Simulation summary

According to r²SCAN, intermetallic PtCu$_{2}$ [I4$_{1}$/amd, tetragonal] has a compression modulus of 198 GPa.
According to r²SCAN+rVV10, Pb5SnSe6 [C2/m] has a number of electrons in occupied 6s states per Pb atom of 1.9, a Pb 6s-band center vs. VBM (occupied states) of -7.86 eV, a number of electrons in occupied 6p states per Pb atom of 1.6, a number of electrons in occupied 5s states per Sn atom of 1.9, a Sn 5s-band center vs. VBM (occupied states) of -5.94 eV and a number of electrons in occupied 5p states per Sn atom of 1.7.